Simulation summary

formula & space group & case & method & result \\
\hline
barium calcium beryllium nitride (BaCaBe$_{4}$N$_{4}$) & P4/nbm & - & DD-RSH-CAM with spin-orbit coupling & calculated E$_{gap}$ 3.40 eV \\
UMo$_{26}$ intermetallic & Im$\bar{3}$m & - & r2SCAN meta-GGA & total magnetic moment per atom 0.00 μ_B/atom \\
Cu$_{4}$Si$_{4}$As$_{4}$SeS$_{3}$ & Pm & start: HSE06 & GW (G₀W₀@HSE06) & calculated E$_{gap}$ 1.16 eV \\
Cd$_{2}$Ga$_{3}$As$_{3}$Se$_{2}$ & Imm2 & - & r2SCAN+rVV10 & mass per unit volume 5.51 g cm⁻³; crystal binding energy relative to isolated atoms 3.16 eV/atom \\
TiMnCo & Imma & (121) surface & r2SCAN meta-GGA & electron work function 4.24 eV \\
magnesium scandium nitride (MgSc$_{5}$N$_{6}$) & C2/m & - & r2SCAN meta-GGA & elongation ratio of the Wulff shape 1; flatness of the Wulff construction 1; average surface energy of the equilibrium crystal shape 1.31 J/m²; E$_{f}$ of a 5 nm nanoparticle -1.725 eV/atom; ECS sphericity 0.81 \\
lithium strontium arsenide (LiSrAs) & Pnma & - & r2SCAN+rVV10 & mass per unit volume 4.10 g cm⁻³; energy relative to competing phases -68 meV per atom; crystal binding energy relative to isolated atoms 3.43 eV/atom \\
Mg15SnTe16 & I-43m & - & r2SCAN meta-GGA & shear modulus μ 10 GPa; E 28 GPa \\
Zr$_{5}$In$_{2}$C$_{3}$H$_{2}$ & P3m1 & - & r2SCAN meta-GGA & total magnetic moment per atom 0.00 μ_B/atom \\
Y7Ga16Sb & Amm2 & - & r2SCAN meta-GGA & formation energy -0.63 eV/atom \\
Au2AlO2 & R-3m & - & r2SCAN meta-GGA & total magnetic moment per atom 0.00 μ_B/atom \\
Cu$_{2}$Nb$_{2}$Se$_{3}$S & P2$_{1}$2$_{1}$2$_{1}$ & - & HSE06 hybrid DFT & calculated E$_{gap}$ 0.30 eV \\
hexagonal TaB$_{2}$ & - & - & r2SCAN meta-GGA & total magnetic moment per atom 0.00 μ_B/atom \\
Ti$_{2}$Si$_{3}$S & Cmcm & - & r2SCAN meta-GGA & V/N 14.6 Å³ per atom \\
calcium scandium hafnium nitride (CaScHf$_{3}$N$_{5}$) & R3m & - & r2SCAN meta-GGA & bulk modulus B$_{0}$ 222 GPa \\
Co3Pt7Ga2 & Immm & - & r2SCAN meta-GGA & mass per unit volume 16.46 g cm⁻³; energy relative to competing phases 23 meV per atom; crystal binding energy relative to isolated atoms 5.28 eV/atom; density of states at the Fermi energy 0.58 per eV per atom \\